Within r2SCAN-D4//ωB97X-D3(BJ), the gas-phase dissociative ionization e⁻ + Ta(NtBu)(NEt2) → Ta(NEt2)⁺ (rearranged) + NtBu + 2 e⁻ (remark: not checked against measurements; a ground state's spin is unsure) is found to have a thermochemical threshold at 0 K of 11.94 eV.

Within ωB97M-V//ωB97X-D3(BJ), dissociative ionization of gaseous SiH(NiPr2) into Si(NiPr2) + H⁺ + 2 e⁻ by electron impact (remark: not checked against measurements) is found to have a thermochemical threshold at 0 K of 16.72 eV.

Within ωB97M-V//ωB97X-D3(BJ), the gas-phase DEA reaction NbF3 + e⁻ → NbF2⁻ + F (remark: not checked against measurements; a ground state's spin is unsure) is found to have a thermochemical threshold at 0 K of 4.61 eV.

the gas-phase DEA reaction AsH(CF3) + e⁻ → As(CF3)⁻ + H was studied in ωB97M-V//ωB97X-D3(BJ) (remark: not checked against measurements), where its thermochemical threshold at 0 K equals 1.17 eV.

Within ωB97M-V//ωB97X-D3(BJ), the gas-phase ion-pair formation e⁻ + tfac → CH3C(O)CHCCF3⁺ (as loosely held pieces) + O⁻ + e⁻ (parent molecule: the neutral radical of the trifluoroacetylacetonato ligand) (remark: not checked against measurements) is found to have a thermochemical threshold at 0 K of 11.54 eV.

Within r2SCAN-D4//ωB97X-D3(BJ), the gas-phase dissociative ionization e⁻ + TiCl(OMe) → Ti(OMe)⁺ + Cl + 2 e⁻ (remark: not checked against measurements) is found to have a thermochemical threshold at 0 K of 11.34 eV.

the gas-phase dissociative ionization e⁻ + GaMe2(OPh) → GaMe(OPh) + CH3⁺ + 2 e⁻ was studied in ωB97M-V//ωB97X-D3(BJ) (remark: not checked against measurements), where its thermochemical threshold at 0 K equals 12.98 eV.

the gas-phase dissociative ionization e⁻ + n-C3F7 → C2F4⁺ + CF3 + 2 e⁻ (parent molecule: heptafluoropropyl radical) was studied in PBE0-D3(BJ)//ωB97X-D3(BJ) (remark: not checked against measurements), where its thermochemical threshold at 0 K equals 11.41 eV.

Within ωB97M-V//ωB97X-D3(BJ), F⁻ formation from gaseous OF2 by electron-induced ion-pair dissociation, leaving OF⁺ (remark: not checked against measurements) is found to have a thermochemical threshold at 0 K of 10.99 eV.

the gas-phase dissociative ionization e⁻ + AlCl2(SMe) → AlCl(SMe) + Cl⁺ + 2 e⁻ was studied in B2GP-PLYP-D3(BJ)//ωB97X-D3(BJ) (remark: not checked against measurements), where its thermochemical threshold at 0 K equals 17.83 eV.

the gas-phase dissociative ionization e⁻ + MoH(CO)3 → MoH(CO)2⁺ + CO + 2 e⁻ was studied in B2GP-PLYP-D3(BJ)//ωB97X-D3(BJ) (remark: not checked against measurements; a ground state's spin is unsure), where its thermochemical threshold at 0 K equals 9.18 eV.

Within PBE0-D3(BJ)//ωB97X-D3(BJ), the gas-phase dissociative electron attachment e⁻ + SbF2Cl → SbF2⁻ + Cl (remark: not checked against measurements) is found to have a thermochemical threshold at 0 K of 2.27 eV.

the gas-phase ion-pair formation e⁻ + C5Me5H → C10H15⁺ (SMILES [CH2]C1=C(C)C(C)C(C)=C1C) + H⁻ + e⁻ (parent molecule: pentamethylcyclopentadiene) was studied in ωB97M-V//ωB97X-D3(BJ) (remark: not checked against measurements), where its thermochemical threshold at 0 K equals 9.51 eV.

the gas-phase dissociative ionization e⁻ + OsO2 → OsO⁺ + O + 2 e⁻ was studied in ωB97M-V//ωB97X-D3(BJ) (remark: not checked against measurements; a ground state's spin is unsure), where its thermochemical threshold at 0 K equals 15.24 eV.

Within B2GP-PLYP-D3(BJ)//ωB97X-D3(BJ), the gas-phase dissociative ionization e⁻ + EtCOMe → CH3CO⁺ + C2H5 + 2 e⁻ (parent molecule: 2-butanone) (remark: this method's mean absolute error is over its lab check's limit) is found to have a thermochemical threshold at 0 K of 10.34 eV.

the electron-attachment-induced cleavage of vapor-phase SiS2 into neutral SiS and the atomic sulfur anion was studied in PBE0-D3(BJ)//ωB97X-D3(BJ) (remark: not checked against measurements), where its thermochemical threshold at 0 K equals 1.49 eV.

Within B2GP-PLYP-D3(BJ)//ωB97X-D3(BJ), the gas-phase dissociative electron attachment e⁻ + IrCp(CO)(NMe3) → Ir(CO)(NMe3) + Cp⁻ (remark: not checked against measurements) is found to have a thermochemical threshold at 0 K of 1.35 eV.

the gas-phase ion-pair formation e⁻ + AlMe(Me-amd) → Al(Me-amd)⁺ + CH3⁻ + e⁻ (Me-amd: N,N'-dimethylacetamidinato) was studied in ωB97M-V//ωB97X-D3(BJ) (remark: not checked against measurements), where its thermochemical threshold at 0 K equals 8.48 eV.

Within B2GP-PLYP-D3(BJ)//ωB97X-D3(BJ), the gas-phase dissociative electron attachment e⁻ + TiCl2(NMe2) → TiCl(NMe2) + Cl⁻ (remark: not checked against measurements) is found to have a thermochemical threshold at 0 K of 1.45 eV.

the gas-phase dissociative ionization e⁻ + SnEt4 → SnEt3⁺ + C2H5 + 2 e⁻ was studied in PBE0-D3(BJ)//ωB97X-D3(BJ) (remark: not checked against measurements), where its thermochemical threshold at 0 K equals 8.72 eV.

the gas-phase ion-pair formation e⁻ + ZrCl(OEt) → Zr(OEt)⁺ + Cl⁻ + e⁻ was studied in r2SCAN-D4//ωB97X-D3(BJ) (remark: not checked against measurements; a ground state's spin is unsure), where its thermochemical threshold at 0 K equals 7.48 eV.

Within ωB97M-V//ωB97X-D3(BJ), the electron-attachment-induced cleavage of vapor-phase WF2Cl4 into neutral WFCl4 and the atomic fluorine anion (remark: not checked against measurements) is found to have a thermochemical threshold at 0 K of 0.42 eV.

Within PBE0-D3(BJ)//ωB97X-D3(BJ), the reaction WF2Cl4(g) + e⁻ → WFCl4⁺(g) + F(g) + 2e⁻ (remark: not checked against measurements) is found to have a thermochemical threshold at 0 K of 12.47 eV.

Within CCSD(T)//ωB97X-D3(BJ), dissociative ionization of gaseous MoClBr into MoBr + Cl⁺ + 2 e⁻ by electron impact (remark: not checked against measurements) is found to have a thermochemical threshold at 0 K of 16.78 eV.

Within PBE0-D3(BJ)//ωB97X-D3(BJ), the gas-phase ion-pair process e⁻ + Zn(OH)2 → Zn(OH)⁺ + OH⁻ + e⁻ (remark: not checked against measurements) is found to have a thermochemical threshold at 0 K of 11.19 eV.

Within r2SCAN-D4//ωB97X-D3(BJ), the gas-phase dissociative ionization e⁻ + Rh(acac)(chd) → Rh(acac) + chd⁺ + 2 e⁻ (acac: acetylacetonato, chd: 1,3-cyclohexadiene) (remark: not checked against measurements; a ground state's spin is unsure) is found to have a thermochemical threshold at 0 K of 11.21 eV.

Within PBE0-D3(BJ)//ωB97X-D3(BJ), the reaction RuOCl4(g) + e⁻ → RuOCl3⁺(g) + Cl(g) + 2e⁻ (remark: not checked against measurements) is found to have a thermochemical threshold at 0 K of 11.18 eV.

Within B2GP-PLYP-D3(BJ)//ωB97X-D3(BJ), the gas-phase dissociative ionization e⁻ + Zr(NH2)2(NMe2)2 → Zr(NH2)2(NMe2) + NMe2⁺ + 2 e⁻ (remark: not checked against measurements; a ground state's spin is unsure; the ion is taken intact, though it has a lower isomer) is found to have a thermochemical threshold at 0 K of 12.63 eV.

the gas-phase dissociative ionization e⁻ + SiI(NMe2) → Si(NMe2)⁺ + I + 2 e⁻ was studied in PBE0-D3(BJ)//ωB97X-D3(BJ) (remark: not checked against measurements), where its thermochemical threshold at 0 K equals 9.57 eV.

the gas-phase dissociative electron attachment e⁻ + LaCp → La⁻ + Cp was studied in ωB97M-V//ωB97X-D3(BJ) (remark: not checked against measurements; a ground state's spin is unsure; spin-contaminated; an atom's spin-orbit lowering may be too small), where its thermochemical threshold at 0 K equals 3.87 eV.

Within B2GP-PLYP-D3(BJ)//ωB97X-D3(BJ), the electron-attachment-induced cleavage of vapor-phase VOBr2 into neutral VBr2 and the atomic oxygen anion (remark: not checked against measurements) is found to have a thermochemical threshold at 0 K of 4.83 eV.

the gas-phase DEA reaction ZrClBr2 + e⁻ → ZrBr2⁻ + Cl was studied in PBE0-D3(BJ)//ωB97X-D3(BJ) (remark: not checked against measurements; a ground state's spin is unsure), where its thermochemical threshold at 0 K equals 3.85 eV.